Calculated properties

Calculations on monoclinic tungstic oxide (space group P2_1/c) with r2SCAN+U yield a net magnetic moment μ of 0.0 μB per atom.
Calculations on KBaBO3 (space group C2/m) with r²SCAN yield a net magnetic moment μ of 0.0 μB per atom.
Calculations on MgV4W5 (space group P4/mmm) with r2SCAN, from the Fermi surface yield an average plasma frequency of 4.58 eV.
With Boltzmann equation in the hybrid HSE06, we obtain for La4O4S3 (space group Amm2) a wave-like tunneling fraction of κL at room temperature from the Boltzmann transport equation with HSE06 of 3.90 %, a HSE06 Boltzmann-transport lattice thermal conductivity anisotropy (highest/lowest direction) at room temperature of 2.16, a smallest principal value of the lattice thermal conductivity tensor at room temperature (HSE06) of 3.38 W/m-K, a phonon ⟨Γ/ω⟩ at room temperature (HSE06, BTE) of 1.85 % and a HSE06-BTE ⟨κl⟩ at room temperature of 5.52 W/m-K.